First-principles data

compound, space group, system, method, remark, result
lithium niobium chloride (LiNbCl₆), R3̄, -, PBEsol, -, lowest optical phonon at the zone centre (negative if imaginary) 71.49 cm⁻¹
niobium molybdenum oxide (NbMo₂O₈), C2/m, -, PBEsol, -, formation energy -2.24 eV per atom
cubic antiperovskite Ba₃SnO, -, "(001) biaxial strain, ε = +1.5%", r²SCANh+SOC, -, calculated band gap 0.43 eV
tungsten vanadium sulfide (WVS₄), Cmm2, at the lattice parameters of WMoS₄, rSCAN, -, density of states within about 0.2 eV of the Fermi level 0.436 states/eV per atom
Li3PSe4, Pmn21, -, rMS-RPBEl, doubtful, electron effective mass 0.71 electron masses
iron gold antimonide (FeAuSb₄), P2/m, -, optB88-vdW, -, calculated band gap 0.00 eV
ordered Mg₀.₇₅Zn₀.₂₅O, Pmmm, "(100)-plane biaxial strain: +2%, cell clamped out of plane", rigid-ion Morse (force field), -, "energy relative to the unstrained cell 9.202 meV/atom; mean in-plane stress, positive in tension 7.458 GPa"
Fe₂Co₃ intermetallic, P3m1, "ε_[0001] = -1%, uniaxial", PBEsol, -, lattice constant a 2.468 Å; lattice constant c 20.27 Å; density 8.964 g/cm³; mean distance to the nearest neighbour 2.444 Å; shortest distance from Fe to its first shell of neighbours 2.468 Å; longest distance from Fe to its first shell of neighbours 2.559 Å
ordered Sn₀.₃₇₅Ge₀.₂₅Si₀.₃₇₅, P3m1, -, mBEEF, -, density of states within about 0.2 eV of the Fermi level 0.143 states/eV per atom
Pb3CdS4, R-3m, on the lattice of Pb3CdSe4, PBE0, -, calculated smallest direct gap 1.875 eV
Bi₃SbTe₆, R3m, -, r²SCAN+rVV10, -, volume 34.6 Å³ per atom
hafnium carbide (Hf₃C₂), P3̄m1, -, optB88-vdW, doubtful: it includes the strain energy of another functional's geometry, formation energy -0.89 eV per atom